Simulation summary

FeNbV2O8 [P2] was studied in r2SCAN+U, where its density equals 5.07 g/cm³ and its energy above competing phases equals 36 meV/atom.
Within r2SCAN+rVV10, tantalum dioxychloride (TaO2Cl) [Cmcm] is found to have a bulk modulus of 67 GPa.
Within r2SCAN, K3RuO3 [Cmcm] is found to have a volume of 19.7 Å³ per atom.
NiHfS2 [P63mc] was studied in r2SCAN, where its density equals 7.47 g/cm³ and its cohesive energy equals 5.54 eV/atom.